First-principles data

We ran DFT-r2SCAN on tetragonal Ti2Ni2PtCuAl2 (No. 115) and found that its 3d-projected electron count per Cu site in the occupied bands is 9.7, its occupied Cu 3d band centre relative to E_F is -3.87 eV, its 3p-projected electron count per Al site in the occupied bands is 2.7 and its occupied Al 3p band centre relative to E_F is -3.76 eV. When monoclinic Rb2GeOTeSe (No. 12) is calculated with r2SCAN+rVV10, the 4p-projected electron count per Rb site in the occupied bands is 6.0, the normalized first moment of the occupied Rb 4p projected density of states about the VBM is -10.67 eV, the 4s-projected electron count per Ge site in the occupied bands is 1.0, the normalized first moment of the occupied Ge 4s projected density of states about the VBM is -8.41 eV, the 4p-projected electron count per Ge site in the occupied bands is 1.6 and the normalized first moment of the occupied Ge 4p projected density of states about the VBM is -4.24 eV. When monoclinic Sr6Se5S (No. 12) is calculated with r2SCAN+rVV10, the 4p-projected electron count per Se site in the occupied bands is 5.5, the normalized first moment of the occupied Se 4p projected density of states about the VBM is -1.15 eV, the 3p-projected electron count per S site in the occupied bands is 5.5 and the normalized first moment of the occupied S 3p projected density of states about the VBM is -1.36 eV. When cubic MgPdCuZn (No. 216) is calculated with DFT-r2SCAN, the 4d-projected electron count per Pd site in the occupied bands is 9.6, the occupied Pd 4d band centre relative to E_F is -3.36 eV, the 3d-projected electron count per Cu site in the occupied bands is 9.8, the occupied Cu 3d band centre relative to E_F is -3.11 eV, the 3d-projected electron count per Zn site in the occupied bands is 10 and the occupied Zn 3d band centre relative to E_F is -7.41 eV.